At the CHGNet 0.3.0 (machine-learned potential) level, Li2HgGeS2Se2 (space group Fmm2) (+1% biaxial strain in the (001) plane) shows a strain energy of 0.290 meV/atom and a mean biaxial stress (tension positive) of 0.196 GPa.

According to EAM (force field), ordered TaW0.8Mo0.2 (space group P4/mmm) (+3% uniaxial strain along [110]) has a strain energy of 12.70 meV/atom and a uniaxial stress σ (positive in tension) of 8.151 GPa.

According to r2SCAN+D3(BJ), CSe2 (space group P4_2/mnm) (+0.75% shear strain between [110] and [001]) has a strain energy of 0.027 meV/atom and a shear stress of 0.027 GPa.

At the PET-OMAD-S (machine-learned potential) level, GeSi13 (space group Cm) (+1.6% uniaxial strain along [010]) shows a strain energy of 1.926 meV/atom and a uniaxial stress σ (positive in tension) of 1.921 GPa.

At the rigid-ion Morse (force field) level, SnGe2SiO8 (space group Cmmm) (-1.6% uniaxial strain along [010]) shows a strain energy of 3.354 meV/atom and a uniaxial stress σ (positive in tension) of -7.030 GPa.

At the SevenNet-l3i5 (machine-learned potential) level, CaLa2CoBi (space group Imma) (-0.5% biaxial strain in the (001) plane) shows a strain energy of 0.246 meV/atom and a mean biaxial stress (tension positive) of -0.256 GPa.

According to GGA-PBEsol, Co7Pt (space group Fm-3m) (+3% biaxial strain in the (001) plane, other dimensions held) (remark: doubtful) has a strain energy of 30.75 meV/atom.

At the rVV10 level, C13H12N2O2 (space group P-1) (+1.6% biaxial strain in the (001) plane) shows a strain energy of 0.173 meV/atom and a mean biaxial stress (tension positive) of 0.198 GPa.

At the GGA-PBEsol level, rutile MoO2 (space group P4_2/mnm) (-1.5% biaxial strain in the (110) plane) (remark: doubtful) shows a strain energy of 6.851 meV/atom and a mean biaxial stress (tension positive) of 0.294 GPa.

According to r2SCAN+rVV10, Pt3S2Se2Te2 (space group P3m1) (+3% uniaxial strain along [11-20], other dimensions held) has a strain energy of 9.712 meV/atom and a uniaxial stress σ (positive in tension) of 4.776 GPa.

At the r2SCAN meta-GGA level, BeTe (space group F-43m) (+4.5% shear strain between [110] and [001]) shows a strain energy of 7.484 meV/atom and a shear stress of 2.354 GPa.

At the r2SCAN meta-GGA level, NiAs-type BaO (space group P63/mmc) (-1% biaxial strain in the (10-10) plane) shows a strain energy of 1.966 meV/atom and a mean biaxial stress (tension positive) of -1.366 GPa.